DFT results

Q: What does r²SCAN give for BiSr3O3Cl3 (Pnma)?
A: The mean phonon frequency (Sr) is 127 cm-1, the mean phonon frequency (Bi) is 113 cm-1, the mean phonon frequency (O) is 383 cm-1 and the mean phonon frequency (Cl) is 139 cm-1.

Q: What does r²SCAN give for trirutile TiLi2F6?
A: The highest phonon frequency is 719 cm-1, the highest longitudinal phonon frequency at gamma is 719 cm-1, the mean phonon frequency is 315 cm-1, the Debye temperature of the mean phonon frequency is 603 K, the widest phonon gap is 15 cm-1 and the zero point energy is 58.5 meV/atom.